Calculated properties

When Al₂GaN₂P (P3m1, no. 156) is calculated with SevenNet-l3i5 (machine-learned potential), the ΔE_f is -0.58 eV atom⁻¹.
We ran PBEsol on ordered Cs₀.₂₅Rb₀.₇₅HSe (P1, no. 1) (-3% strain along [100], no Poisson relaxation) and found that its lowest ω_opt(Γ) (< 0 if imaginary) is 21.59 cm^-1, its average ε_∞ is 3.266 and its long-wavelength index of refraction (isotropic average) is 1.807.
We ran r2SCAN on Sn₄GaZnRu₆ (P6/mmm, no. 191) (remark: doubtful) and found that its incompressibility is 144 GPa.
We ran HISS on NbVW (P-3m1) (remark: doubtful: it relaxed to a cell whose proportions differ from the given one's by over 8%) and found that its DOS within ~0.4 eV of E_F is 0.740 states/eV per atom, its modulus of rigidity (Hill average) is 70.14 GPa, its Hill-averaged Young's modulus is 191.0 GPa, its C11 is 341.3 GPa, its C12 is 210.1 GPa and its C13 is 176.0 GPa.
When Al₂GaBN₄ (I4̄, no. 82) is calculated with PBEsol, the ΔE_f is -1.09 eV atom⁻¹.
When Pb₂VBr₆ (C2/m, no. 12) is calculated with r2SCAN, the magnetization M is 0.33 μB/atom.
We ran optB88-vdW on AlTi₃C (Pm3̄m, no. 221) (remark: doubtful: it includes the strain energy of another functional's geometry) and found that its ΔE_f is -0.66 eV atom⁻¹.
When rhombohedral TiBaO₃ (R3m, no. 160) (+1.6% biaxial strain in (112̄0), no Poisson relaxation) is calculated with BEEF-vdW, the strain energy E_s is 4.019 meV atom⁻¹ and the mean biaxial stress (tension positive) is 3.166 GPa.
We ran SevenNet-l3i5 (machine-learned potential) on wurtz-stannite Cu₂CdSiS₄ (remark: without LO-TO splitting) and found that its highest phonon wavenumber at q = 0 (without LO–TO splitting) is 487 cm^-1.
We ran rVV10 on Cs2TlGaCl6 (Fm-3m) and found that its mean atomic volume is 31.4 Å3/atom.
We ran r²SCANh on BeMgSe₂ (I4̄2d, no. 122) and found that its computed energy gap is 3.79 eV.
When ordered In₀.₄Ga₀.₆As₀.₈Sb₀.₂ (R3m, no. 160) (biaxial ε_∥ = +1%, (0001) plane) is calculated with GFN1-xTB (tight binding), the strain energy E_s is 1.488 meV atom⁻¹ and the mean biaxial stress (tension positive) is 0.902 GPa.